Simulation summary

- ErTl (Pm3̄m, #221): PBEsol+SOC density of electronic states g(E) within roughly 0.2 eV on either side of the Fermi level 3.739 states/eV per atom, maximum spin magnetic moment on a single atom 2.230 μB, magnitude of the largest atomic orbital magnetic moment 3.254 μB
- As₂AuIn (C2/m, #12): optB86b-vdW density of electronic states g(E) within roughly 0.2 eV on either side of the Fermi level 0.240 states/eV per atom, average Fermi velocity 8.864 10⁵ m/s
- CaMnNiP₂ (I4̄m2, #119), (100) slab, 3.8 Å film: HSE06 density of electronic states g(E) within roughly 0.2 eV on either side of the Fermi level 0.367 states/eV per atom, spin polarization near the Fermi level -62.43 %, maximum spin magnetic moment on a single atom 3.871 μB
- TaVB4 (P6/mmm), (11-20) surface, 7.6 Å film: optB88-vdW density of electronic states g(E) within roughly 0.2 eV on either side of the Fermi level 0.311 states/eV per atom
- BiCu₂Sc₂ (P4/mbm, #127), (101) slab, 6.7 Å film: r²SCAN+SOC density of electronic states g(E) within roughly 0.2 eV on either side of the Fermi level 0.589 states/eV per atom
- Ge₂Hf (P6₂22, #180): r2SCAN density of electronic states g(E) within roughly 0.2 eV on either side of the Fermi level 0.340 states/eV per atom
- Mo₃Ti₄ (R3̄m, #166), (0001) slab, 12.8 Å film: HSE06 density of electronic states g(E) within roughly 0.2 eV on either side of the Fermi level 1.032 states/eV per atom
- Ir₂Si (Pnma, #62), (001) slab, 15.3 Å film: PBEsol density of electronic states g(E) within roughly 0.2 eV on either side of the Fermi level 0.555 states/eV per atom
- SiTi, slab cut parallel to the (010) plane, about 8 Å thick, with Ta for the outermost Ti: PBEsol density of electronic states g(E) within roughly 0.2 eV on either side of the Fermi level 0.708 states/eV per atom
- Au₂SnSrZn (I4̄m2, #119), (100) slab, 4.4 Å film: r²SCAN+SOC density of electronic states g(E) within roughly 0.2 eV on either side of the Fermi level 0.716 states/eV per atom
- Mg₆Sn₃Sr₂ (P6̄2m, #189), (101̄0) slab, 7.5 Å film: PBEsol (remark: doubtful) density of electronic states g(E) within roughly 0.2 eV on either side of the Fermi level 0.353 states/eV per atom
- Ni₂Ti₃ (P4/mmm, #123): mBEEF density of electronic states g(E) within roughly 0.2 eV on either side of the Fermi level 1.160 states/eV per atom
- MgNiSc₂ (P4/mmm, #123), (110) slab, 9.0 Å film: MGGAC density of electronic states g(E) within roughly 0.2 eV on either side of the Fermi level 0.815 states/eV per atom
- TiZn (P4/mmm, #123), (101) slab, 9.0 Å film: LDA (VWN) density of electronic states g(E) within roughly 0.2 eV on either side of the Fermi level 1.360 states/eV per atom
- Cr₂ScTe₄ (C2/m, #12), (110) slab, 11.3 Å film: PBEsol density of electronic states g(E) within roughly 0.2 eV on either side of the Fermi level 0.482 states/eV per atom, spin polarization near the Fermi level 76.23 %, maximum spin magnetic moment on a single atom 3.468 μB
- HfPo (P6₃/mmc, #194): r2SCAN density of electronic states g(E) within roughly 0.2 eV on either side of the Fermi level 0.323 states/eV per atom